First-principles data

formula; space group; case; experiment; functional; remark; result
Rb2InBiBrCl5; P1, triclinic; -; -; PBEsol; -; ε(0) 16
V5Au; Cmmm, orthorhombic; -; -; PBEsol; -; average volume per atom 14 Å3/atom
AgZn2AlTe4; I-42m, tetragonal; -; -; rev-vdW-DF2; doubtful: the pseudopotential, basis or grid may have caused an error; lowest zone-center optical phonon frequency (negative if imaginary) -83.08 cm⁻¹
AlGa3O4F4; P3m1, trigonal; -; -; r2SCAN+D3(BJ); -; formation energy -2.6 eV/atom
ordered Cd0.75Hg0.25O; Pm-3m, cubic; -; -; r2SCAN; -; "a 4.747 Å; crystal density 9.340 g/cm^3; ⟨d_NN⟩ 2.374 Å"
Ca4Mg2BiAsSb2; Pm; -; -; PBEsol; -; average volume per atom 28 Å3/atom
AgGaTe2; I-42d; -2.25% uniaxial strain along [110]; unstrained AgGaTe2 (chalcopyrite, I-42d): band gap = 1.32 eV (298 K, direct); AM05; -; calculated electronic band gap 0.4 eV
ordered Mg0.5Zn0.5O; P4/mmm, tetragonal; superlattice, 1/1 stacking; Mg0.5Zn0.5O (alloy): band gap = 4.5 eV (film); optB88-vdW; -; calculated electronic band gap 1.6 eV
Na2TlInBr4; P2/m; +3% uniaxial strain along [100]; -; HSE06; -; calculated electronic band gap 3.3 eV
YGaN2; P-4m2; -; -; PBEsol; -; ε(0) 13
Mg2TaN3; C2/c, monoclinic; -; -; optB88-vdW; doubtful: it includes the strain energy of another functional's geometry; formation energy -1.4 eV/atom
InGa2AlP4; I-4, tetragonal; -; -; LDA; -; calculated minimum direct band gap 1.585 eV